{"compound": "ordered Cs0.4Li0.6At", "space_group": "#12", "method": "HSE06 hybrid DFT", "shortest At–neighbor distance in the first coordination shell [Å]": 2.801, "maximum distance from At to its first-shell neighbors [Å]": 2.858}